Hg₃Zn₄S₇ [I4̄m2, #119] by PBEsol+D3 → volume 21.4 Å³/atom
InAl₃PAs₃ [Pmm2, #25] by optB88-vdW → volume 24.2 Å³/atom
Ti₄W [R3̄m, #166] by DFT (PBEsol) → lowest zone-center optical phonon frequency (negative if imaginary) 66.59 1/cm
YLu₃Co₄ [Cm, #8] by MS-B86bl → DOS within ~0.4 eV of EF 1.068 states/eV per atom